PBEsol predicts that Zn2SnPbPBi2Sb (P1) (superlattice with 1/1 periodicity) has a mean distance from Pb to its 4 nearest neighbours of 2.889 Å.
r2SCAN gives PbInNi4La2 (Pmm2) (superlattice with 1/1 periodicity) a mean distance from Pb to its 4 nearest neighbours of 2.731 Å.
r2SCAN predicts that PbSiGe6C2 (Pmm2) (superlattice with 2/2 periodicity) has a mean distance from Pb to its 4 nearest neighbours of 3.058 Å.